Simulation summary

P42/mnm MgSb2O6(001) on C2/c LaNbO4(110) by r²SCAN+rVV10 with HSE06 band edges => valence band offset of MgSb2O6 with respect to LaNbO4 -0.403 eV, conduction band offset of MgSb2O6 with respect to LaNbO4 -2.39 eV
F-43m GaSb(110) on F-43m AlSb(110) by r²SCAN+rVV10 with HSE06 band edges => valence band offset of GaSb with respect to AlSb 0.520 eV, conduction band offset of GaSb with respect to AlSb -0.420 eV; vs lab value: the interface of GaSb with AlSb: valence band offset 0.4 eV (GaSb's edge is the higher, 300 K), conduction band offset 0.487 eV (AlSb's edge is the higher, 300 K)
hexagonal YSi2(10-10)/Co2AlSi2(01-11) interface by r²SCAN+rVV10 => work of separation per unit area 2.32 J m-2, minimum interfacial distance 2.19 Å, ΔΦ (YSi2 relative to Co2AlSi2) -0.103 eV
CdTeI (No. 12) by r²SCAN+rVV10 => volume 37.0 A^3/atom
LuRh2(110)/InAs(110) interface by r²SCAN+rVV10 => minimum interfacial distance 2.38 Å, interfacial dipole energy -0.238 eV
Fm-3m CdO(100) on I-4 Cu2ZnSnS4(001) by r²SCAN+rVV10 => work of separation per unit area 1.02 J m-2, minimum interfacial distance 1.91 Å, interfacial dipole energy -0.539 eV
K2S(110) grown on AlAsO4(01-12), coincidence cell 2 by r²SCAN+rVV10 with HSE06 band edges => valence band offset of K2S with respect to AlAsO4 2.51 eV, conduction band offset of K2S with respect to AlAsO4 -0.365 eV
Al(100)/LaCuOS(001) interface by r²SCAN+rVV10 => minimum interfacial distance 2.47 Å, interfacial dipole energy 0.239 eV
GaAs1−xSbx (x = 0.5)/In0.25Al0.0625Ga0.6875As interface on AlP0.375Sb0.625(110) by HSE06+SOC => conduction band offset of In0.25Al0.0625Ga0.6875As with respect to GaAs0.5Sb0.5 -0.432 eV, valence band offset of GaAs0.5Sb0.5 with respect to In0.25Al0.0625Ga0.6875As 0.334 eV, calculated bandgap of GaAs0.5Sb0.5 0.681 eV, calculated bandgap of In0.25Al0.0625Ga0.6875As 0.582 eV
P-3m1 Rb2PtC2(10-10) on Cmcm Ta3N5(110) by r²SCAN+rVV10 => work of separation per unit area 0.700 J m-2, minimum interfacial distance 2.81 Å, interfacial dipole energy -2.89 eV
P42/mmc PtS(001) on R-3c Al2O3(01-12), fit 3 by r²SCAN+rVV10 with HSE06 band edges => valence band offset of PtS with respect to Al2O3 1.49 eV, conduction band offset of PtS with respect to Al2O3 -5.14 eV
Cu(100)/Hf3Si2(100) interface by r²SCAN+rVV10 => work of separation per unit area 3.58 J m-2, minimum interfacial distance 2.37 Å, ΔΦ (Cu relative to Hf3Si2) 0.467 eV
SbI3/In2Se3-tet heterobilayer by r²SCAN+rVV10 => binding energy Eb 10.5 meV/Å², interlayer spacing 3.64 Å, interface dipole potential step -0.0159 eV
NiGe deposited on GaAs(110) by DFT (r2SCAN) => interface energy E_int 1.18 J m-2
Fm-3m TaC(100) on P63/mmc K3Bi(0001) by r²SCAN+rVV10 (remark: this method failed a lab check: work of separation) => work of separation per unit area 0.477 J m-2
Ba2ZrO4(001) grown on BaZrO3(100) by r²SCAN+rVV10 with HSE06 band edges => valence band offset of Ba2ZrO4 with respect to BaZrO3 0.0950 eV, conduction band offset of Ba2ZrO4 with respect to BaZrO3 0.0258 eV